First-principles data

Compound & Case & Theory & Remark & Reaction energy of the conversion [eV] \\
\hline
bare α-Al2O3(0001) & reaction Al* + TaF5(g) → [1 Ta in Al's place, with 2 F adsorbed]* + AlF3(g) at a top Al atom (originally bonded to 3 O), 1.37 nm² cell & HSE06-D3(BJ)//r2SCAN+rVV10 & not checked against measurements & -1.75 \\